Crystal, System, Theory, Remark, Result
interstitial O near the interface of amorphous SiO2 on amorphous InGaZnO4 (model 2), "5.2 Å into the amorphous InGaZnO4 from interface 2, bonded to 1 O at charge +2, bonded to 1 Si + 2 Zn at charge -2", r2SCAN meta-GGA, one site in one model; a metastable level in HSE06; the glass itself may hold the carrier; its depth differs with its charge; the same calculation in HSE06 missed its lab check, -1/-2 trap level above the valence band edge of amorphous InGaZnO4 0.61 eV
"substitutional nitrogen (N_O) near the interface in an amorphous Al2O3-on-InGaZnO4 stack, both layers amorphous", 6.6 Å into the amorphous InGaZnO4 from interface 2, HISS, one site in one model; a metastable level in HSE06; the glass itself may hold the carrier; includes a wider rearrangement of the stack; an unsure charge correction; its depth differs with its charge; the same calculation in HSE06 missed its lab check, +3/+2 trap level above the valence band edge of amorphous InGaZnO4 2.94 eV